Computed values

AuCu3In2 (Amm2); MACE-MPA-0 (machine-learned potential) (remark: without LO-TO splitting); highest-frequency Γ mode without LO–TO splitting 180 1/cm